Calculated properties

r2SCAN run on PtSi2O6 (P-1) finished: calculated Eg = 2.06 eV
r2SCAN+U run on NiNa6O4 (#36) finished: calculated Eg = 1.53 eV